DFT results

At the MACE-MPA-0 (machine-learned potential) level, trigonal ordered Mg₀.₅Hg₀.₅Te (space group P3m1) shows a C44 of 11.05 GPa, a ν_VRH of 0.328, a v_L (polycrystal) of 3.046 km s⁻¹, a S-wave velocity of the polycrystalline material of 1.540 km s⁻¹ and a θ_D from elastic constants of 155.9 K.

At the MACE-MPA-0 (machine-learned potential) level, SrSc2B2O7 (space group R32) shows a C44 of 9.13 GPa, a ν_VRH of 0.373, a v_L (polycrystal) of 6.146 km s⁻¹, a S-wave velocity of the polycrystalline material of 2.762 km s⁻¹ and a θ_D from elastic constants of 360.8 K.

According to PET-OMat-S+D3(BJ) (machine-learned potential), PbZnI4 (space group P3m1) has a C44 of 5.47 GPa and a ν_VRH of 0.354.

According to PET-MAD-S 1.6 (machine-learned potential), rhombohedral ordered Sc₀.₅Al₀.₅N (space group R3̄m) has a C44 of 159.4 GPa, a ν_VRH of 0.189, a v_L (polycrystal) of 10.27 km s⁻¹, a S-wave velocity of the polycrystalline material of 6.359 km s⁻¹ and a θ_D from elastic constants of 977.3 K.

According to DFT (LDA), CuAu-ordered Ga2AsSb (space group P-4m2) has a C44 of 47.57 GPa, a ν_VRH of 0.248, a Vickers hardness (empirical model) of 5.750 GPa, a v_L (polycrystal) of 4.509 km s⁻¹, a S-wave velocity of the polycrystalline material of 2.610 km s⁻¹ and a θ_D from elastic constants of 295.1 K.

According to PET-OMat-S (machine-learned potential), rhombohedral ordered ZnS₀.₂Te₀.₈ (space group R3m) has a C44 of 19.01 GPa.

According to DFT-PBEsol, Rh has a C44 of 213.6 GPa, a ν_VRH of 0.253, a v_L (polycrystal) of 6.490 km s⁻¹, a S-wave velocity of the polycrystalline material of 3.733 km s⁻¹ and a θ_D from elastic constants of 517.9 K. Measurements on Rh (Fm-3m) find a C44 of 184 GPa (single crystal), a Poisson's ratio of 0.27, a longitudinal speed of sound of 6190 m/s (fcc, 293 K), a transverse speed of sound of 3.64 km/s and a Debye temperature of 480 K (0 K).

At the MACE-MPA-0 (machine-learned potential) level, tetragonal B₂TaNbO₈ (space group I4̄m2) shows a C44 of 140.1 GPa, a ν_VRH of 0.261, a v_L (polycrystal) of 8.077 km s⁻¹, a S-wave velocity of the polycrystalline material of 4.596 km s⁻¹ and a θ_D from elastic constants of 727.6 K.

At the WC level, rock-salt TaC (space group Fm-3m) shows a C44 of 180.4 GPa. Experimentally, it has a C44 of 153 GPa (B1, single crystal, ultrasonics).

According to DFT-PBE, rhombohedral ordered InP₀.₅As₀.₅ (space group R3m) has a C44 of 24.41 GPa, a ν_VRH of 0.282, a Vickers hardness (empirical model) of 4.122 GPa, a v_L (polycrystal) of 4.250 km s⁻¹, a S-wave velocity of the polycrystalline material of 2.342 km s⁻¹ and a θ_D from elastic constants of 255.9 K.

According to SevenNet-0 (machine-learned potential), tetragonal barium strontium iridium oxide (BaSrIrO₄) (space group I4mm) has a C44 of 35.16 GPa, a ν_VRH of 0.348, a v_L (polycrystal) of 4.566 km s⁻¹, a S-wave velocity of the polycrystalline material of 2.204 km s⁻¹ and a θ_D from elastic constants of 298.3 K.

At the DFT-PBE level, cubic Pd-Cd compound PdCd₃ (space group Pm3̄m) (on the lattice of ZrCd3) shows a C44 of 18.35 GPa, a ν_VRH of 0.356, a v_L (polycrystal) of 2.587 km s⁻¹, a S-wave velocity of the polycrystalline material of 1.224 km s⁻¹ and a θ_D from elastic constants of 146.7 K.

At the PET-MAD-S 1.6 (machine-learned potential) level, rhombohedral zinc hafnium oxide (ZnHfO₃) (space group R3c) shows a C44 of 81.83 GPa, a ν_VRH of 0.301, a v_L (polycrystal) of 5.863 km s⁻¹, a S-wave velocity of the polycrystalline material of 3.128 km s⁻¹ and a θ_D from elastic constants of 460.2 K.

At the PET-OMat-S (machine-learned potential) level, rhombohedral Ga₂AlBSb₄ (space group R3m) shows a C44 of 27.87 GPa.

According to PET-OMAD-S (machine-learned potential), trigonal Ga₃PAs₂ (space group P3m1) has a C44 of 33.61 GPa, a ν_VRH of 0.263, a Vickers hardness (empirical model) of 5.824 GPa, a v_L (polycrystal) of 4.920 km s⁻¹, a S-wave velocity of the polycrystalline material of 2.791 km s⁻¹ and a θ_D from elastic constants of 330.7 K.

According to PET-MAD-S 1.6 (machine-learned potential), tetragonal Zr₂Ge₂PI (space group P4mm) has a C44 of 26.13 GPa, a ν_VRH of 0.179, a v_L (polycrystal) of 3.925 km s⁻¹, a S-wave velocity of the polycrystalline material of 2.455 km s⁻¹ and a θ_D from elastic constants of 289.2 K.